| Crystal | Case | Method | Remark | Distance from the attacked Sr to the leaving O [Å] | Distance from the attacked Sr to the molecule's O [Å] | Distance from the molecule's O to the transferred H [Å] | Distance from the leaving O to the transferred H [Å] |
|---|---|---|---|---|---|---|---|
| amorphous SrTiO3 | reaction Sr-O + H2O → Sr-OH + H-O of one molecule with one Sr-O bond, at one 2.65 Å bond picked as typical, with the attacked Sr bonded to 7 O, and the leaving O to 1 Ti and 3 Sr at angles of 101°, 116° and 125° to the bond, with the molecule beside it, before it reacts | r²SCAN+rVV10 | a learned potential made the glass; other bonds change too | 4.40 | 2.45 | 1.06 | 1.39 |